Crystal; Space group; System; Method; Remark; B off-centering distance d_off [Å]
zinc-blende InP; F-43m; B on P's site, neutral, 2 unpaired electrons; r2SCAN; rough, as its electronic state depends on the k-points; 0.06
wurtzite gallium mononitride; -; B_N, charge -1, 1 unpaired electron; r2SCAN; -; 0.02